First-principles data

r²SCAN predicts that Sr5Rh14B10 (space group Fmmm) has a 4d-projected local density of states at the Fermi level per eV per strontium atom of 0.089, a 4d-projected local density of states at the Fermi level per eV per rhodium atom of 0.20 and a 2p-projected local density of states at the Fermi level per eV per boron atom of 0.13. r²SCAN predicts that NiRh$_8$ (space group I4/mmm, tetragonal) has a 3d-projected local density of states at the Fermi level per eV per nickel atom of 0.98 and a 4d-projected local density of states at the Fermi level per eV per rhodium atom of 1.34.